Calculated properties

With r2SCAN+rVV10, we obtain for WF6(ads) on a-SiO2, OH site density 4.1 /nm² (molecular adsorption, coverage 0.69 nm⁻²) (remark: one small patch, and a learned potential made the glass; the surface is metastable, as it has a lower form; at best metastable, as a reacted form is lower in r2SCAN+rVV10) a shortest nonbonded distance from F of the adsorbed species to H of the substrate surface of 2.20 angstrom and a largest change in W-F bond length on adsorption of 0.029 angstrom.